rhombohedral CoAuSi4 (No. 166)
functional: PBE
average DOS within approximately ±0.2 eV of the Fermi level: 0.359 states/eV per atom

hexagonal Ta2Al3C4 (No. 194), +1% biaxial strain in the (11-20) plane
functional: r2SCAN
perpendicular strain ε_⊥ along the (11-20) normal: -0.592 %

tetragonal RuCo2Si3 (No. 123)
functional: r2SCAN
average DOS within approximately ±0.2 eV of the Fermi level: 0.471 states/eV per atom

rhombohedral RuPt (No. 166), +0.5% biaxial strain in the (0001) plane
functional: LDA (VWN)
average DOS within approximately ±0.2 eV of the Fermi level: 1.412 states/eV per atom
Fermi velocity averaged over the Fermi surface: 4.382 10⁵ m/s